{"compound": "C2/m MgV2O6(001) on Fd-3m Si(110)", "method": "r2SCAN+rVV10", "work of separation per unit area [J/m2]": 0.803, "minimum distance across the interface d_min [Å]": 1.73, "dipole-induced potential shift at the interface [eV]": -0.237}
{"compound": "Y3Si5 on GaSb(110)", "method": "r2SCAN", "interface energy E_int [J/m2]": -0.129}
{"compound": "Pbcn W2C(101) on C2/c Y2SiO5(10-1)", "method": "r2SCAN+rVV10", "minimum distance across the interface d_min [Å]": 1.97, "dipole-induced potential shift at the interface [eV]": 1.61}
{"compound": "PbSe(100)/RbF(100) interface", "method": "r2SCAN+rVV10", "work of separation per unit area [J/m2]": 0.276, "minimum distance across the interface d_min [Å]": 2.49, "dipole-induced potential shift at the interface [eV]": 1.37}
{"compound": "Zn2SiO4(21-31)/Sb2Te2Se(0001) heterostructure", "method": "r2SCAN+rVV10 with HSE06 band edges", "valence band lineup (Zn2SiO4 measured from Sb2Te2Se) [eV]": -2.38, "conduction band lineup (Zn2SiO4 measured from Sb2Te2Se) [eV]": 2.26}
{"compound": "La8PtGe5", "space_group": "No. 82", "method": "r2SCAN", "cell volume per atom [Å^3/atom]": 29}
{"compound": "P-6m2 MoP(0001) on P-3m1 TiTe2(0001), fit 2", "method": "r2SCAN+rVV10", "work of separation per unit area [J/m2]": 2.16, "minimum distance across the interface d_min [Å]": 2.62, "work function difference (MoP minus TiTe2) [eV]": -0.820}
{"compound": "CdZn7Se8", "space_group": "No. 216", "method": "r2SCAN", "net spin moment [Bohr magnetons per atom]": 0.0}